{"compound": "Zn3CoAl8O16", "space_group": "P-4m2", "method": "r2SCAN+U and HSE06", "electronic contribution to the dielectric constant": 3.18, "ionic permittivity": 5.39, "index of refraction (n)": 1.78, "linear birefringence": 0.000, "sub-gap reflectivity R": 0.079, "α_e [Å³ per formula unit]": 26.6}
{"compound": "BaSr2Te3", "space_group": "P-3m1", "method": "HSE06", "electronic contribution to the dielectric constant": 5.32, "index of refraction (n)": 2.31, "linear birefringence": 0.004, "sub-gap reflectivity R": 0.156, "α_e [Å³ per formula unit]": 33.0}
{"compound": "CaNbF6", "space_group": "C2/m", "method": "r2SCAN and HSE06", "electronic contribution to the dielectric constant": 1.92, "ionic permittivity": 3.43, "index of refraction (n)": 1.38, "linear birefringence": 0.009, "sub-gap reflectivity R": 0.026, "α_e [Å³ per formula unit]": 8.45}
{"compound": "SrMn(BO3)2", "space_group": "R-3", "method": "r2SCAN+U and HSE06", "electronic contribution to the dielectric constant": 3.92, "ionic permittivity": 6.14, "index of refraction (n)": 1.98, "linear birefringence": 0.311, "sub-gap reflectivity R": 0.108, "α_e [Å³ per formula unit]": 12.8}
{"compound": "Ga7AlO12", "space_group": "P-1", "method": "HSE06", "electronic contribution to the dielectric constant": 3.51, "index of refraction (n)": 1.87, "linear birefringence": 0.031, "sub-gap reflectivity R": 0.092, "α_e [Å³ per formula unit]": 22.5}
{"compound": "CuIn4AlSe8", "space_group": "P-42m", "method": "r2SCAN and r2SCAN+rVV10", "electronic contribution to the dielectric constant": 7.63, "ionic permittivity": 3.58, "index of refraction (n)": 2.76, "linear birefringence": 0.026, "sub-gap reflectivity R": 0.219, "α_e [Å³ per formula unit]": 61.8}
{"compound": "NiV2O6·4H2O", "space_group": "C2/c", "method": "HSE06", "electronic contribution to the dielectric constant": 3.15, "index of refraction (n)": 1.77, "linear birefringence": 0.110, "sub-gap reflectivity R": 0.078, "α_e [Å³ per formula unit]": 20.4}
{"compound": "Ca2BN2F", "space_group": "Pnma", "method": "HSE06", "electronic contribution to the dielectric constant": 3.32, "index of refraction (n)": 1.82, "linear birefringence": 0.157, "sub-gap reflectivity R": 0.085, "α_e [Å³ per formula unit]": 8.64}
{"compound": "protactinium tetrachloride", "space_group": "I41/amd", "method": "HSE06", "electronic contribution to the dielectric constant": 3.75, "index of refraction (n)": 1.94, "linear birefringence": 0.135, "sub-gap reflectivity R": 0.102, "α_e [Å³ per formula unit]": 15.0}
{"compound": "apatite-type Ba2La3Si3O12F", "method": "HSE06", "electronic contribution to the dielectric constant": 3.14, "index of refraction (n)": 1.77, "linear birefringence": 0.005, "sub-gap reflectivity R": 0.078, "α_e [Å³ per formula unit]": 31.5}
{"compound": "AgBiSnS4", "space_group": "Imma", "method": "r2SCAN and r2SCAN+rVV10", "electronic contribution to the dielectric constant": 8.82, "ionic permittivity": 12.9, "index of refraction (n)": 2.97, "linear birefringence": 0.147, "sub-gap reflectivity R": 0.246, "α_e [Å³ per formula unit]": 29.3}
{"compound": "Mg14ZnCrO16", "space_group": "Pmmm", "method": "r2SCAN+U and HSE06", "electronic contribution to the dielectric constant": 3.20, "ionic permittivity": 7.50, "index of refraction (n)": 1.79, "linear birefringence": 0.026, "sub-gap reflectivity R": 0.080, "α_e [Å³ per formula unit]": 30.5}
{"compound": "Ca2MgP2", "space_group": "Cmc21", "method": "HSE06", "electronic contribution to the dielectric constant": 6.93, "index of refraction (n)": 2.63, "linear birefringence": 0.012, "sub-gap reflectivity R": 0.202, "α_e [Å³ per formula unit]": 18.7}
{"compound": "NaLuP2S6", "space_group": "P-1", "method": "r2SCAN", "electronic contribution to the dielectric constant": 4.94, "ionic permittivity": 5.02, "index of refraction (n)": 2.22, "linear birefringence": 0.218, "sub-gap reflectivity R": 0.144, "α_e [Å³ per formula unit]": 30.2}
{"compound": "Sr2AlVO5", "space_group": "Ima2", "method": "HSE06", "electronic contribution to the dielectric constant": 3.63, "index of refraction (n)": 1.91, "linear birefringence": 0.127, "sub-gap reflectivity R": 0.097, "α_e [Å³ per formula unit]": 13.1}
{"compound": "sillimanite-type lithium zinc fluorosulfate", "method": "HSE06", "electronic contribution to the dielectric constant": 2.51, "index of refraction (n)": 1.59, "linear birefringence": 0.036, "sub-gap reflectivity R": 0.051, "α_e [Å³ per formula unit]": 6.93}